Formula & Symmetry & System & Functional & Remark & Surface energy [J/m²] \\
\hline
KPtF6 & R-3m & (11-20) surface, 11.4 Å film & hybrid DFT (HSE06) & doubtful: it includes the strain energy of another functional's geometry & -0.01 \\
GaAl2PAs2 & Immm & (001) surface, 22.7 Å film & DFT (LDA) & doubtful: it includes the strain energy of another functional's geometry & 0.87 \\
Ti$_{5}$CN$_{4}$ & I4/mmm & (001) slab, d$_{slab}$ = 10.6 Å & hybrid DFT (HSE06) & doubtful: it includes the strain energy of another functional's geometry & 1.54 \\
Ir$_{5}$Rh$_{4}$ & Immm & (001) slab, d$_{slab}$ = 11.4 Å & HISS & doubtful: it includes the strain energy of another functional's geometry & 3.49 \\